Calculated properties

With G0W0+BSE, we obtain for ordered MgGa0.5Al1.5O4 (No. 160) a n_BSE(589 nm) of 1.764.

Calculations on CuNiRh4 (No. 156) (uniaxial ε_[0001] = -2.4%, ε_⊥ = 0) with GGA-PBEsol yield a magnetization M of 0.23 μB per atom.

With OFR2, we obtain for ordered CdPbS0.5SeTe0.5 (No. 38) (remark: doubtful) a conduction-band effective mass of 0.36 m0.

Calculations on cubic pyrochlore calcium pyrotantalate with DD-RSH-CAM yield a calculated bandgap of 4.56 eV.

With r²SCAN+rVV10, we obtain for AuPd2Te6 (No. 162) (biaxially strained by +2.4% in the (0001) plane) a calculated bandgap of 0.00 eV.

Calculations on CdHg3Mg2O6 (No. 12) with r²SCAN yield an enthalpy of formation of -1.40 eV per atom.

With TM, we obtain for Ag3Co6Ru (No. 156) (+3.6% uniaxial strain parallel to [1-100]) an electronic density of states near the Fermi level (within about 0.2 eV) of 0.783 states/eV per atom, a spin polarisation near the Fermi level of -40.29 % and a largest local spin magnetic moment μ_spin of 1.800 μ_B.

With GGA-PBEsol, we obtain for Ru3CoNiAl5 (P4mm) (at 4 GPa) an electronic density of states near the Fermi level (within about 0.2 eV) of 0.555 states/eV per atom.

With GGA-PBEsol, we obtain for CrNbSi6Ta4 (No. 10) an enthalpy of formation of -0.04 eV per atom.

With PET-OMAD-S (machine-learned potential), we obtain for Nb3Se (No. 223) (remark: without LO-TO splitting) a highest-frequency Γ mode without LO–TO splitting of 260 cm^-1.

Calculations on hexagonal tungsten carbide (+1.5% uniaxial strain parallel to [11-20]) with HSE yield an electronic density of states near the Fermi level (within about 0.2 eV) of 0.092 states/eV per atom, an elastic strain energy of 5.046 meV per atom and a uniaxial tensile stress (negative in compression) of 10.24 GPa.

Calculations on In3N7Sc4 (No. 107) with PET-OMat-S+D3(BJ) (machine-learned potential) yield a single-crystal elastic constant C44 of 126.2 GPa, a Poisson's ratio (Hill) of 0.233, a longitudinal acoustic velocity (polycrystalline average) of 7.505 km/s, a transverse wave speed c_T in a polycrystalline solid of 4.431 km/s and a Debye temperature from elastic wave velocities of 640.4 K.